First-principles data

MS2 run on Hg3CdTe3Se (space group Cm) (remark: doubtful: it includes the strain energy of another functional's geometry) finished: E_mix (ref. CdHg3Se4 and CdHg3Te4, both I-42m) = 4.628 meV atom⁻¹